Simulation summary

Formula  Space group  System  Method  Remark  Voronoi spin population of the atom [electrons]
diamond cubic silicon  Fd-3m  interstitial vanadium atom, charge +1, spin 2, about D2d symmetry, nucleus: Si with 4 Si at 2.35 to 2.36 Å, 4.52 Å from the atom with the most spin, mean of 8 alike  DD-PBE0 on HSE06 geometries  the ground state is unsure  0.008